First-principles data

Q: What does transition-state theory on rev-vdW-DF2//r2SCAN+rVV10 (no better than guessing on published processes) give for the initial uptake of MoCl5 after the inhibitor (dimethylamino)trimethylsilane (100 Pa; a full layer wherever it stays) on amorphous WO3 slab model of tungsten native oxide with 4.1 OH/nm² relative to an amorphous SiO2 slab with 4.1 OH/nm² (partial pressure of the precursor: 10 Pa) (remark: this method missed its lab check on sticking probabilities; first steps on ideal surfaces, not a film's selectivity; one patch of a glass that a learned potential made; the limits are for a further step that takes 1 s or no time; the slab has a lower form; this approach missed its lab check on selectivity; uptake on oxidised W may be too high)?
A: The lower limit of log10 of the uptake rate on oxidised W over that on SiO2 (250 °C) is 0.4 and the upper limit of log10 of the uptake rate on oxidised W over that on SiO2 (250 °C) is 3.3.

Task: estimate the r2SCAN result for vacancy-assisted diffusion of substitutional oxygen on carbon sites in 4H-CSi (space group #186) (path: the lowest for long-range travel within one plane, charge +2) (remark: a rival form or path lies close; not checked against measurements).
Answer: lowest principal value of the saddle's elastic dipole less the ground state's orientation average (positive if it expands the crystal) -21.5 eV, middle principal value of the saddle's elastic dipole less the ground state's orientation average (positive if it expands the crystal) -1.4 eV and highest principal value of the saddle's elastic dipole less the ground state's orientation average (positive if it expands the crystal) 31.7 eV

Q: What does r2SCAN+rVV10 give for the reaction Mo(NMe2)4 → C8H23MoN4* + H* (by C-H scission; Mo(NMe2)4 = tetrakis(dimethylamido)molybdenum) on clean C54-TiSi2(001) surface (simulation cell cross-section 1.57 nm²) (remark: other bonds change too; the slab has a lower form)?
A: The Bader charge of the reacting Ti atom at the transition state is 1.35 e, the Bader charge of the reacting C atom at the transition state is 0.06 e and the Bader charge of the reacting H atom at the transition state is -0.33 e.

Task: estimate the DD-RSH-CAM result for an iron interstitial defect in zinc-blende BP (space group #216) (remark: a lower state may be missing; this method missed its lab check on levels).
Answer: zero phonon line (hole capture at charge 0) 1.14 eV, relaxation energy (hole capture at charge 0) 0.11 eV, mean phonon energy (hole capture at charge 0) 65 meV, lower bound on the Huang Rhys factor (hole capture at charge 0) 1.6, classical barrier to nonradiative capture (hole capture at charge 0) 2.56 eV and emission peak if radiative (hole capture at charge 0) 1.04 eV

Q: What does r2SCAN+rVV10 give for the reaction Mo(CO)6 → Mo(CO)5* + CO on a-Si3N4 with 4.3 NH2/nm² and 4.3 NH/nm² (simulation cell cross-section 1.16 nm²) (remark: one patch of a glass that a learned potential made; the slab has a lower form)?
A: The Mo-N distance at the transition state (a bond that the reaction forms) is 2.89 Å, the Mo-C distance at the transition state (a bond that the reaction breaks) is 2.66 Å, the lower bound on the transition state's imaginary frequency is 131 cm-1 and the zero-point correction to the transition-state energy (relative to the separated reactants) is -0.01 eV.

Q: What does PBE0-D3(BJ) give for the gas-phase reaction La(EtCp)3 → La(EtCp)2 + EtCp?
A: The shortest La-C distance to the leaving ligand in the reactant is 2.813 Å, the longest La-C distance to the leaving ligand in the reactant is 2.836 Å, the total Wiberg-Mayer bond order to the leaving ligand is 1.04, the Bader charge on the leaving ligand in the reactant is -0.62 e and the electronic dissociation energy to unrelaxed fragments is 464 kJ/mol.

Q: What does r2SCAN give for Hf0.25Zr0.75O2 + 6.25 at.% Ce (cation basis), orthorhombic Pbca, antipolar (zero stress, one Zr23Hf7Ce2O64 special quasirandom structure (SQS))?
A: The shortest edge of the pseudocubic cell is 5.066 Å, the middle edge of the pseudocubic cell is 5.116 Å and the longest edge of the pseudocubic cell is 5.278 Å.

Task: estimate the optB88-vdW//rev-vdW-DF2 result for the reaction Zn(C2H5)(acac)* → Zn(acac)* + C2H5* on Rh(111) (acac: acetylacetonate) (remark: the same calculation in rev-vdW-DF2 missed its lab check).
Answer: activation barrier from the adsorbed reactant 0.01 eV and energy of the transition state relative to the gas-phase reactant -2.36 eV

Q: What does LAK on r2SCAN geometries give for an O atom (bonded to 2 Ga and 1 Zn; 1.46 Å from the defect) at interstitial H (charge +1; as a hydroxyl; nearest metals Ga at 2.3 Å, Zn at 2.3 Å, Ga at 2.4 Å, Ga at 2.6 Å and Zn at 2.8 Å) in gallium zinc oxide (amorphous, 1 Ga per 1 Zn) (remark: such values missed their lab check; a learned potential made the glass)?
A: The quadrupole coupling C_Q of ¹⁷O is -3.43 MHz.

Q: What does PBEsol give for the band of the symmetric C-H stretch of CH2 bonded to C and S (one mode per cell) at the reacting site after the step OH* + EtSH → SEt* + H2O on hydroxylated (-111) surface of monoclinic HfO2 with 2.3 terminal OH/nm² and 2.3 bridging OH/nm² (supercell cross-section 1.3 nm²) (remark: such values missed their lab check in r2SCAN+rVV10; the product may have lower forms)?
A: The harmonic wavenumber is 2967 cm-1.

Task: estimate the r2SCAN-D4//PBE0-D3(BJ) result for the gas-phase reaction BH2(NEt2) → BH3 + EtN=CHMe (remark: not checked against measurements).
Answer: reaction enthalpy at 298 K 238.3 kJ/mol

Task: estimate the r2SCAN result for a Ga atom (neighbours O at 1.92, 1.93, 2.01, 2.15 and 2.33 Å; H at 1.67 Å; nearest metal Ga at 2.83 Å; 1.67 Å from the defect) at an O vacancy holding one H (charge +1; as H on metal; the missing O was bonded to 1 In, 1 Ga and 2 Zn; nearest metals Ga at 1.9 Å, In at 2.2 Å, Zn at 2.3 Å, Zn at 2.5 Å and Zn at 3.6 Å) in amorphous InGaZnO4 (cooled at 270 K/ps) (remark: not checked against measurements; a learned potential made the glass; includes a lasting rearrangement of the glass; without the cell's charged background, about 0.2 eV higher per unit of positive charge; with the core hole its sign may differ).
Answer: initial-state Ga 1s binding-energy shift (relative to its element's mean in the defect-free film) 0.07 eV and initial-state Ga 1s binding-energy shift (relative to the same atom without the defect) 0.19 eV

Task: estimate the r2SCAN-D4//rev-vdW-DF2 result for the sublimation La2(C4H14NSi2)6(s) → La2(C4H14NSi2)6(g) (C4H14NSi2 has SMILES C[SiH](C)[N-][SiH](C)C) (crystal of discrete molecules packed in P-1, 2 f.u. in the primitive cell) (remark: the same calculation in rev-vdW-DF2 missed its lab check on differences between like compounds).
Answer: static sublimation energy (no vibrations) 170.0 kJ/mol, sublimation enthalpy at 298 K 167.9 kJ/mol and D4 dispersion part of the static sublimation energy 138.1 kJ/mol

Task: estimate the HSE06-D3(BJ)//r2SCAN+rVV10 result for the reaction Ga(CH3)2* → GaCH3* + CH3(g) (desorption of a radical) at a surface As atom at the trench's edge on β2(2×4) reconstruction of otherwise bare GaAs(001) (periodic surface cell, 2.55 nm²) (remark: not checked against measurements; includes a rearrangement of the surface).
Answer: desorption energy 3.14 eV

Q: What does r2SCAN give for the recoil ejection of Cl from the surface of clean Cu(110) surface after addition of 8.4 Cl/nm² (momentum imparted along the outward normal to the topmost atom, Cl, held to the surface by 2 Cl-Cu bonds, 0.72 nm² surface cell at 0 K)?
A: The mean length of its Cl-Cu bonds to the surface (before the kick) is 2.21 Å, the Bader charge of the kicked Cl (before the kick) is -0.49 e and the mean Bader charge of the Cu bonded to it (before the kick) is 0.30 e.

Q: What does optB88-vdW//rev-vdW-DF2 give for (CH3)2NNH2* dissociation to CH3N(CH2)NH2* + H* on CH2CHCHCH2/Mo(110) with 1.8 CH2CHCHCH2 species/nm² (cell cross-section 1.12 nm^2) (remark: the same calculation in rev-vdW-DF2 missed its lab check on clean surfaces' barriers)?
A: The activation barrier from the adsorbed reactant is 0.43 eV and the energy of the transition state less that on the clean surface, both relative to the gas is 0.21 eV.

Task: estimate the r2SCAN+rVV10 result for one H2O molecule in porous organosilicate glass (SiCOH) with a CH3:Si ratio of 2:3 (Si27C18O45H54 model) (at the bottleneck in one periodic cell, closest contact 2.08 Å between H of the gas and O of the glass, opening centred 2.9 Å from the nearest atom of the undisturbed structure) (remark: this method missed its lab check on average over such films; the glass is a bond-switching model; a lower path may be missing).
Answer: barrier to permeation (highest point of the easiest path through the glass, relative to the free gas) -0.26 eV, barrier to diffusion (highest point of the easiest path through the glass, relative to the lowest site) 0.22 eV and zero-point correction to the barrier to permeation 0.05 eV

Q: What does B2GP-PLYP-D3(BJ)//ωB97X-D3(BJ) give for gas-phase HfCl3⁺ production via e⁻ + HfCl3(OAc) → HfCl3⁺ + OAc + 2e⁻ (remark: not checked against measurements)?
A: The thermochemical threshold energy at 0 K is 13.50 eV.

Q: What does ωB97X-D3(BJ) give for gaseous InF3⁺ (doublet, cation of: indium trifluoride)?
A: The Hirshfeld charge on the In atom is 1.29 e, the least positive Hirshfeld charge on one F atom is -0.20 e, the most positive Hirshfeld charge on one F atom is -0.05 e, the Hirshfeld spin population on the In atom is -0.01, the lowest Hirshfeld spin population on one F atom is -0.01 and the highest Hirshfeld spin population on one F atom is 0.50.

Task: estimate the r2SCAN+rVV10 with HSE06 band edges result for substitutional antimony on the cadmium site in wurtzite CdSe (remark: a further charge may be stable).
Answer: lowest stable charge 0.00 e

Q: What does PBEsol ΔSCF on r2SCAN+rVV10 geometries give for an F atom (in F5W; bonded to W; one of 5 alike) of reacted WF6 (split into F5W (on O) and F (on Si)) on dried amorphous SiO2, with strained, exposed Si and 1.4 free OH per nm² (coverage 0.69 per nm²) (remark: its lab check passed, but had no case like this; one small patch, and a learned potential made the glass; the surface is metastable, as it has a lower form; other products may be lower; less sure, as electrons probably drifted into a level that the hole pulls down)?
A: The core-level F 1s binding energy (from the vacuum level of the adsorbate-free surface, calibrated to one measured line) is 691.95 eV.

Q: What does PBE0-D3(BJ)/SMD//B3LYP-D4 give for the aqueous cleavage of the In-P bond of In(OH)2(H2O)-PH2 (a cluster model of InP) by HF (no further explicit waters, etchant at 1 mol/L, a path on which the metal first binds the new group) (remark: this method missed its lab check; the change with temperature is unreliable; the metal has fewer neighbors than in many solids, so may react far more easily than its film; the metal may hold too few waters; ωB97M-V's barriers on metals are below measured ones)?
A: The log10 of the Eyring rate per bond in s⁻¹ (80 °C, 1 mol/L of etchant) is -1.3.

Task: estimate the r2SCAN result for the bound O–vacancy pair, with the vacancy on the Al site, in cubic AlMo3 (space group #223) (O coordinated by 4 Mo, vacancy formation energy included, O from H2O releasing H2, removed Al referenced to elemental Al) (remark: not checked against measurements).
Answer: solution energy (without zero-point energy) 4.52 eV and solution energy (with zero-point energy) 4.29 eV

Task: estimate the PBE0-D3(BJ)//ωB97X-D3(BJ) result for the loss of Cl⁻ from HfFCl on gas-phase electron attachment to leave neutral HfF (remark: not checked against measurements).
Answer: thermochemical threshold energy at 0 K 1.52 eV